Computed values

[r²SCAN] K2N2Cl, thin (010)-oriented layer, about 8 Å thick (on the ordered crystal's own axes), with Na for the outermost K: workfunction = 1.85 eV
[HSE12s] Co2Pd2Ni [R3m], (11-20) surface, 6.5 Å film (remark: doubtful: the run may have ended in a false, metastable or unconverged electronic or spin state): workfunction = 4.29 eV